{"compound": "triclinic VMo3S3Te5", "space_group": "P1", "system": "point defect S_{i}[0], 24-atom cell, chemical potentials of the pure elements", "method": "rMS-RPBEl", "remark": "doubtful: it includes the strain energy of another functional's geometry", "formation enthalpy [eV]": 1.3}
{"compound": "CaMgAgGa", "space_group": "F-43m", "system": "(110) surface, 9.8 Å film", "method": "r2SCAN+SOC", "remark": "doubtful: it includes the strain energy of another functional's geometry", "surface energy σ [J m-2]": 0.7}
{"compound": "tetragonal SnGa3Zn4La2", "space_group": "P-4m2", "system": "point defect v_{Zn}[0] (site 3 of 3), simulation box of 30 atoms", "method": "DFT-PBEsol", "near-Fermi-level density of states (DOS, window half-width ≈ 0.4 eV) [states/eV per atom]": 0.322}
{"compound": "monoclinic W2Ca2N5(001) surface", "space_group": "C2/m", "system": "17.1 Å thin film", "method": "DFT-PBEsol", "near-Fermi-level density of states (DOS, window half-width ≈ 0.2 eV) [states/eV per atom]": 0.290}
{"compound": "tetragonal InZnPt2Sr", "space_group": "I-4m2", "system": "point defect Cu_{Zn}, 1/5 substitution", "method": "DFT-r2SCAN", "near-Fermi-level density of states (DOS, window half-width ≈ 0.4 eV) [states/eV per atom]": 0.408}
{"compound": "trigonal SnPb2S2Se", "space_group": "P-3m1", "method": "DFT-HSE06", "computed largest Eg near the Fermi energy [eV]": 0.421, "computed ε(lowest unoccupied) − ε(highest occupied) [eV]": 0.421}
{"compound": "Mg2Pt", "space_group": "I4/mcm", "system": "(101) surface, 10.5 Å film", "method": "r2SCAN+SOC", "work function Φ [eV]": 3.8}
{"compound": "rhombohedral Rh3Mg2Ge2", "space_group": "R-3m", "method": "WC", "near-Fermi-level density of states (DOS, window half-width ≈ 0.2 eV) [states/eV per atom]": 0.472}
{"compound": "orthorhombic Sn3Y2Si", "space_group": "C222_1", "method": "HISS", "remark": "doubtful: the cell and its end members may not have kept one structure", "mixing energy relative to YSi2 and YSn2 in the I41/amd structure [meV atom⁻¹]": 63.83}
{"compound": "trigonal Fe2CaBa3O9", "space_group": "P-3m1", "system": "point defect Al_{Fe}, 1/4 substitution", "method": "r2SCAN+rVV10", "remark": "doubtful: the moment doesn't fit the electron count, so bands are partly filled on this k-mesh", "net magnetic moment of the simulation cell (spin only) [Bohr magnetons]": 2.008, "maximum spin magnetic moment on a single atom [Bohr magnetons]": 2.391}
{"compound": "tetragonal RhMg2(110) surface", "space_group": "I4/mmm", "system": "8.9 Å thin film", "method": "rVV10", "work function Φ [eV]": 4.2}
{"compound": "Mg5Ta4", "space_group": "I4/mmm", "method": "DFT-PBEsol", "Debye temperature ΘD from the average sound velocity [K]": 309.2}
{"compound": "Sb4Se3Te3", "system": "Sn substituting for Sb (site 1 of 4) in a sheet, 12.5% Sn", "method": "DFT-r2SCAN", "remark": "doubtful: the moment doesn't fit the electron count, so bands are partly filled on this k-mesh", "net magnetic moment of the simulation cell (spin only) [Bohr magnetons]": 0.778, "maximum spin magnetic moment on a single atom [Bohr magnetons]": 0.129}
{"compound": "Ni2TeSe3", "system": "sheet", "method": "DFT-r2SCAN", "work function Φ [eV]": 4.9}
{"compound": "tetragonal Cu3Ag5(100) surface", "space_group": "I4mm", "system": "9.9 Å thin film", "method": "DFT-HSE06", "near-Fermi-level density of states (DOS, window half-width ≈ 0.2 eV) [states/eV per atom]": 0.234}
{"compound": "monoclinic Nb6CP2(110) surface", "space_group": "C2/m", "system": "6.3 Å thin film", "method": "DFT-HSE06", "near-Fermi-level density of states (DOS, window half-width ≈ 0.2 eV) [states/eV per atom]": 0.443}